crystal  system  method  remark  result
reaction MoHCp(CO)* → MoCp(CO)* + H* on Mo(110)  -  harmonic transition-state theory on r2SCAN+rVV10//rev-vdW-DF2  the same calculation in rev-vdW-DF2 missed its lab check on barriers  log10(k_f/s⁻¹) at 200 °C 9.1; log10(k_f/s⁻¹) at 300 °C 9.8; log10(k_f/s⁻¹) at 400 °C 10.4
the reaction RhCl(PF3)2* → Rh(PF3)2* + Cl* on Rh(111)  -  harmonic transition-state theory on RPBE//rev-vdW-DF2  it probably has a faster way to split  log10(k_f/s⁻¹) at 200 °C 13.0; log10(k_f/s⁻¹) at 300 °C 13.1; log10(k_f/s⁻¹) at 400 °C 13.1; common logarithm of the rate constant of the back reaction in s⁻¹ per site, at 300 °C and unit coverages 10.4; common logarithm of the reaction probability per molecule striking the surface from the gas at 300 °C 0.0
reaction Ru(dmbd)(CO)3* → Ru(CO)3* + dmbd* on Ru(0001) precovered with 7.5 H per nm²  1.59 nm² cell, dmbd: 2,3-dimethylbutadiene  harmonic transition-state theory on r2SCAN+rVV10//rev-vdW-DF2  the same calculation in rev-vdW-DF2 missed its lab check on clean surfaces' barriers; a ligand is bound by another atom than usual; DFT didn't follow the whole path; may be too fast, as any rise to the separated fragments isn't counted  log10(k_f/s⁻¹) at 200 °C -1.0; log10(k_f/s⁻¹) at 300 °C 1.6; log10(k_f/s⁻¹) at 400 °C 3.4
surface dissociation step SiCl2F2* + * → SiClF2* + Cl* on Co/Si-terminated CoSi(100)  -  harmonic transition-state theory on optB88-vdW//rev-vdW-DF2  the same calculation in rev-vdW-DF2 missed its lab check on barriers; an adsorbed state has a lower form, perhaps behind a barrier; DFT didn't follow the whole path  log10(k_f/s⁻¹) at 200 °C 8.5; log10(k_f/s⁻¹) at 300 °C 9.1; log10(k_f/s⁻¹) at 400 °C 9.5
Ti(HF)NF3* fragmentation step giving TiNF3* + HF* on a TiN(100) slab with an N/Ti mixed termination  -  harmonic transition-state theory on RPBE//rev-vdW-DF2  freeing the products takes more than this barrier; a reactant or product has no intact minimum  log10(k_f/s⁻¹) at 200 °C 10.5; log10(k_f/s⁻¹) at 300 °C 11.0; log10(k_f/s⁻¹) at 400 °C 11.3
the reaction Al(Me-amd)* → Al* + Me-amd* on Al-terminated θ-CuAl2(001) precovered with 8.2 N per nm²  1.46 nm² cell, Me-amd: N,N'-dimethylacetamidinate  harmonic transition-state theory on rev-vdW-DF2  this method missed its lab check on clean surfaces' barriers; the surface itself rearranges; the saddle has no imaginary mode on a rigid slab; the search may have missed a lower arrangement of the layer; may include a further rebuilding of the surface; the barrier may be too low, as DFT didn't follow the whole path; DFT didn't follow the whole path  log10(k_f/s⁻¹) at 200 °C -1.7; log10(k_f/s⁻¹) at 300 °C 0.4; log10(k_f/s⁻¹) at 400 °C 1.9
SiF3N(CH3)2* → SiF2N(CH3)2* + F* on the Si-terminated CoSi2(111) surface  -  harmonic transition-state theory on r2SCAN+rVV10//rev-vdW-DF2  the same calculation in rev-vdW-DF2 missed its lab check on barriers; the saddle is mainly another motion than the bond's breaking  log10(k_f/s⁻¹) at 200 °C 6.7; log10(k_f/s⁻¹) at 300 °C 7.5; log10(k_f/s⁻¹) at 400 °C 8.0; common logarithm of the rate constant of the back reaction in s⁻¹ per site, at 300 °C and unit coverages 0.7; common logarithm of the reaction probability per molecule striking the surface from the gas at 300 °C -4.9
reaction Ir(MeCp)(cod)* + O* → Ir(MeCp)* + cyclo[CH(O)CH2CH2CHCHCH2CH2CH]* on Ir(111)  cod: 1,5-cyclooctadiene  harmonic transition-state theory on rev-vdW-DF2  this method missed its lab check on barriers; the path may rise further; only an estimate, as no saddle converged  log₁₀(k_1/s⁻¹), forward step, per site with θ = 1 for each adsorbed reactant, T = 200 °C -6.1; log₁₀(k_1/s⁻¹), forward step, per site with θ = 1 for each adsorbed reactant, T = 300 °C -2.7; log₁₀(k_1/s⁻¹), forward step, per site with θ = 1 for each adsorbed reactant, T = 400 °C -0.2; common logarithm of the rate constant of the back reaction in s⁻¹ per site, at 300 °C and unit coverages -19.0
the reaction TiCl4* + H* → TiCl3* + HCl* on Al-terminated Al3Ti(110)  -  harmonic transition-state theory on RPBE//rev-vdW-DF2  -  log₁₀(k_1/s⁻¹), forward step, per site with θ = 1 for each adsorbed reactant, T = 200 °C -3.3; log₁₀(k_1/s⁻¹), forward step, per site with θ = 1 for each adsorbed reactant, T = 300 °C -0.2; log₁₀(k_1/s⁻¹), forward step, per site with θ = 1 for each adsorbed reactant, T = 400 °C 1.9; common logarithm of the rate constant of the back reaction in s⁻¹ per site, at 300 °C and unit coverages 8.7
surface dissociation step CH3NCH2* + * → CH2NCH2* + H* on Ni/Si-terminated NiSi(111)  -  harmonic transition-state theory on RPBE//rev-vdW-DF2  -  log10(k_f/s⁻¹) at 200 °C 2.3; log10(k_f/s⁻¹) at 300 °C 4.1; log10(k_f/s⁻¹) at 400 °C 5.4; common logarithm of the rate constant of the back reaction in s⁻¹ per site, at 300 °C and unit coverages 3.0; common logarithm of the reaction probability per molecule striking the surface from the gas at 300 °C -1.9
surface reaction MoO(NH3)(ads) → Mo(NH3)(ads) + O(ads) on the Mo/N-terminated (001) plane of β-Mo2N  -  harmonic transition-state theory on RPBE//rev-vdW-DF2  -  log10(k_f/s⁻¹) at 200 °C 1.9; log10(k_f/s⁻¹) at 300 °C 3.9; log10(k_f/s⁻¹) at 400 °C 5.4; common logarithm of the rate constant of the back reaction in s⁻¹ per site, at 300 °C and unit coverages 10.8
decomposition of adsorbed TiBr2 to adsorbed TiBr and adsorbed Br on silicon-terminated TiSi(210) (indexed with b < c < a)  -  harmonic transition-state theory on optB88-vdW//rev-vdW-DF2  the same calculation in rev-vdW-DF2 missed its lab check on barriers; the saddle has no imaginary mode on a rigid slab  log10(k_f/s⁻¹) at 200 °C 2.7; log10(k_f/s⁻¹) at 300 °C 4.5; log10(k_f/s⁻¹) at 400 °C 5.7; common logarithm of the rate constant of the back reaction in s⁻¹ per site, at 300 °C and unit coverages 12.9
Al(CH3)BrCl* → Al(CH3)Cl* + Br* on the Al-terminated Al3Ta(110) surface  -  harmonic transition-state theory on RPBE//rev-vdW-DF2  -  log10(k_f/s⁻¹) at 200 °C 9.3; log10(k_f/s⁻¹) at 300 °C 9.9; log10(k_f/s⁻¹) at 400 °C 10.3; common logarithm of the rate constant of the back reaction in s⁻¹ per site, at 300 °C and unit coverages 11.8; common logarithm of the reaction probability per molecule striking the surface from the gas at 300 °C 0.0
CCHC* → CHC* + C* on the Si/Ti-terminated C54-TiSi2(131) surface (a < b < c)  -  harmonic transition-state theory on RPBE//rev-vdW-DF2  the barrier may be too low, as DFT didn't follow the whole path  log10(k_f/s⁻¹) at 200 °C -2.9; log10(k_f/s⁻¹) at 300 °C 0.0; log10(k_f/s⁻¹) at 400 °C 2.1
the reaction SiCl2* → SiCl* + Cl* on Ni-terminated δ-Ni2Si(100) (axes b < a < c)  -  harmonic transition-state theory on r2SCAN+rVV10//rev-vdW-DF2  the same calculation in rev-vdW-DF2 missed its lab check on barriers  log10(k_f/s⁻¹) at 200 °C 10.9; log10(k_f/s⁻¹) at 300 °C 11.2; log10(k_f/s⁻¹) at 400 °C 11.4; common logarithm of the rate constant of the back reaction in s⁻¹ per site, at 300 °C and unit coverages 10.8; common logarithm of the reaction probability per molecule striking the surface from the gas at 300 °C 0.0
the reaction CH3NCH2* → CH3NCH* + H* on Si/Ti-terminated Ti5Si3(0001)  -  harmonic transition-state theory on optB88-vdW//rev-vdW-DF2  the same calculation in rev-vdW-DF2 missed its lab check on barriers; the program warned about an electronic state  log10(k_f/s⁻¹) at 200 °C 9.7; log10(k_f/s⁻¹) at 300 °C 10.3; log10(k_f/s⁻¹) at 400 °C 10.8; common logarithm of the rate constant of the back reaction in s⁻¹ per site, at 300 °C and unit coverages -3.6; common logarithm of the reaction probability per molecule striking the surface from the gas at 300 °C 0.0
F-transfer step from adsorbed W(C2H5)F3 to the W(110) surface, W(C2H5)F3* → W(C2H5)F2* + F*  -  harmonic transition-state theory on rev-vdW-DF2  this method missed its lab check on barriers  log10(k_f/s⁻¹) at 200 °C 5.6; log10(k_f/s⁻¹) at 300 °C 6.9; log10(k_f/s⁻¹) at 400 °C 7.9; common logarithm of the rate constant of the back reaction in s⁻¹ per site, at 300 °C and unit coverages 4.9
the reaction HN(CH3)2* → N(CH3)2* + H* on Al-terminated γ-TiAl(110)  -  harmonic transition-state theory on optB88-vdW//rev-vdW-DF2  the same calculation in rev-vdW-DF2 missed its lab check on barriers  log10(k_f/s⁻¹) at 200 °C 4.2; log10(k_f/s⁻¹) at 300 °C 5.8; log10(k_f/s⁻¹) at 400 °C 7.0; common logarithm of the rate constant of the back reaction in s⁻¹ per site, at 300 °C and unit coverages 1.5; common logarithm of the reaction probability per molecule striking the surface from the gas at 300 °C -1.4
surface reaction CH2OH_ads → CH2_ads + OH_ads on tetragonal MoSi2(112), Si termination  -  harmonic transition-state theory on optB88-vdW//rev-vdW-DF2  the same calculation in rev-vdW-DF2 missed its lab check on barriers  log10(k_f/s⁻¹) at 200 °C 3.2; log10(k_f/s⁻¹) at 300 °C 4.8; log10(k_f/s⁻¹) at 400 °C 5.9; common logarithm of the rate constant of the back reaction in s⁻¹ per site, at 300 °C and unit coverages -7.5
cleavage of SiH3SiH2SiH2* into SiH2SiH2* and SiH3* on PtSi(011) terminated by Si (axis convention b < a < c)  -  harmonic transition-state theory on rev-vdW-DF2  this method missed its lab check on barriers  log10(k_f/s⁻¹) at 200 °C 7.0; log10(k_f/s⁻¹) at 300 °C 7.9; log10(k_f/s⁻¹) at 400 °C 8.5; common logarithm of the rate constant of the back reaction in s⁻¹ per site, at 300 °C and unit coverages -3.5
reaction Sc(MeCp)* → Sc(cyclo[C(CH2)CHCHCHCH])* + H* on Al/Sc-terminated Al3Sc(111)  -  harmonic transition-state theory on rev-vdW-DF2  this method missed its lab check on barriers; the barrier may be too low, as DFT didn't follow the whole path  log10(k_f/s⁻¹) at 200 °C 3.6; log10(k_f/s⁻¹) at 300 °C 5.2; log10(k_f/s⁻¹) at 400 °C 6.4; common logarithm of the rate constant of the back reaction in s⁻¹ per site, at 300 °C and unit coverages 6.9
H-transfer step from adsorbed CH3CH2I to the Ni(111) surface, CH3CH2I* → CH2CH2I* + H*  -  harmonic transition-state theory on r2SCAN+rVV10//rev-vdW-DF2  the same calculation in rev-vdW-DF2 missed its lab check on barriers; further bonds break past the saddle  log10(k_f/s⁻¹) at 200 °C 4.6; log10(k_f/s⁻¹) at 300 °C 6.0; log10(k_f/s⁻¹) at 400 °C 7.0; common logarithm of the rate constant of the back reaction in s⁻¹ per site, at 300 °C and unit coverages 11.4; common logarithm of the reaction probability per molecule striking the surface from the gas at 300 °C -0.4
SiH2Br2* → SiH2Br* + Br* on the Si-terminated TaSi2(10-12) surface  -  harmonic transition-state theory on rev-vdW-DF2  this method missed its lab check on barriers; it probably has a faster way to split  log10(k_f/s⁻¹) at 200 °C 10.8; log10(k_f/s⁻¹) at 300 °C 11.2; log10(k_f/s⁻¹) at 400 °C 11.4; common logarithm of the rate constant of the back reaction in s⁻¹ per site, at 300 °C and unit coverages 4.5; common logarithm of the reaction probability per molecule striking the surface from the gas at 300 °C 0.0
reaction between surface-bound Ta(NH2)F and one hydrogen adatom to give Ta(NH2) and HF, both adsorbed, on the N-terminated (10-11) face of epsilon-phase TaN  -  harmonic transition-state theory on RPBE//rev-vdW-DF2  freeing the products takes more than this barrier; a much lower path may exist; a reactant or product has no intact minimum  log₁₀(k_1/s⁻¹), forward step, per site with θ = 1 for each adsorbed reactant, T = 200 °C -19.0; log₁₀(k_1/s⁻¹), forward step, per site with θ = 1 for each adsorbed reactant, T = 300 °C -13.2; log₁₀(k_1/s⁻¹), forward step, per site with θ = 1 for each adsorbed reactant, T = 400 °C -9.1
SiH3SiH2SiH2* → SiH3SiH2* + SiH2* on Si-terminated NiSi2(111)  -  harmonic transition-state theory on r2SCAN+rVV10//rev-vdW-DF2  the same calculation in rev-vdW-DF2 missed its lab check on barriers  log10(k_f/s⁻¹) at 200 °C 4.7; log10(k_f/s⁻¹) at 300 °C 6.0; log10(k_f/s⁻¹) at 400 °C 7.0; common logarithm of the rate constant of the back reaction in s⁻¹ per site, at 300 °C and unit coverages 3.2
the reaction RuCl4* + SiH3* → RuCl3* + SiH3Cl* on Ru/Si-terminated CsCl-type RuSi(110)  -  harmonic transition-state theory on RPBE//rev-vdW-DF2  the saddle is only one stage's, and another may be higher; DFT didn't follow the whole path  log₁₀(k_1/s⁻¹), forward step, per site with θ = 1 for each adsorbed reactant, T = 200 °C 8.8; log₁₀(k_1/s⁻¹), forward step, per site with θ = 1 for each adsorbed reactant, T = 300 °C 9.5; log₁₀(k_1/s⁻¹), forward step, per site with θ = 1 for each adsorbed reactant, T = 400 °C 10.0; common logarithm of the rate constant of the back reaction in s⁻¹ per site, at 300 °C and unit coverages 2.6
surface dissociation step CHNH* + * → CNH* + H* on Al/Ir-terminated IrAl(110)  -  harmonic transition-state theory on RPBE//rev-vdW-DF2  -  log10(k_f/s⁻¹) at 200 °C 3.3; log10(k_f/s⁻¹) at 300 °C 5.1; log10(k_f/s⁻¹) at 400 °C 6.4; common logarithm of the rate constant of the back reaction in s⁻¹ per site, at 300 °C and unit coverages -2.5
dissociation of adsorbed H2 into 2 H adatoms on the Si-terminated Mo3Si(110) surface  -  harmonic transition-state theory on rev-vdW-DF2  this method missed its lab check on barriers  log10(k_f/s⁻¹) at 200 °C 10.7; log10(k_f/s⁻¹) at 300 °C 11.1; log10(k_f/s⁻¹) at 400 °C 11.3; common logarithm of the rate constant of the back reaction in s⁻¹ per site, at 300 °C and unit coverages 13.1; common logarithm of the reaction probability per molecule striking the surface from the gas at 300 °C -1.1